Calculated properties

We ran GGA-PBEsol on the (001) Sr3Ca4 surface in I4/mmm, no. 139 (t_film = 15.1 Å) and found that its work function is 2.54 eV.

When the (100) La2FeAlO6 surface in I4/m, no. 87 (t_film = 5.4 Å) is calculated with r²SCAN (remark: not the ground state; doubtful: the result may have an error that comes from the set-up or the analysis), the largest spin moment on one atom is 3.838 μB.

When the (110) surface of TaFeRhZn in F-43m (10.6 Å film) is calculated with GGA-PBEsol, the work function is 4.77 eV.

When Al substituting for Zn in RhZnSn in F-43m (1 in 8) is calculated with GGA-PBEsol, the substitution energy is -0.73 eV.

We ran r²SCAN-L on HgMnO3 in R-3, no. 148 and found that its largest spin moment on one atom is 2.642 μB.

When the (010) surface of PbCd2ZnSe4 in Cm (6.4 Å film) is calculated with GGA-PBEsol, the ionization energy is 5.28 eV.

We ran r²SCAN on a neutral Ba interstitial (Ba_i) in BaMoSbO6 in P312, no. 149 (27-atom host supercell, chemical potentials taken from the elemental phases) (remark: doubtful: the cell, or its vacuum, may be too small for this result) and found that its formation energy is 1.84 eV.

When the (001) Li2O surface in Pnma, no. 62 (t_film = 14.6 Å) is calculated with HSE, the surface energy is 0.62 J/m².

We ran r²SCAN on a Hf-for-W substitution (Hf_W) (site 1 of 2) in ordered W1.5Mo1.5Al in Pmm2, no. 25 (1 in every 12 substituted) and found that its density of states within about 0.4 eV of the Fermi level is 0.377 states/eV per atom.

We ran HSE on a C-for-O substitution (C_O) (site 1 of 2) in ZnTa2O6 in P4_2/mnm, no. 136 (1 in every 24 substituted) (remark: doubtful: two programs disagree under PBEsol) and found that its largest spin moment on one atom is 1.026 μB.

When YFe4Ge2 in P4_2/mnm, no. 136 is calculated with r²SCAN, the magnetic moment is 1.29 μB per atom.

We ran HSE on Zr3HfTi2GeSi2 in Amm2 (remark: doubtful: it includes the strain energy of another functional's geometry) and found that its formation energy is -0.82 eV per atom.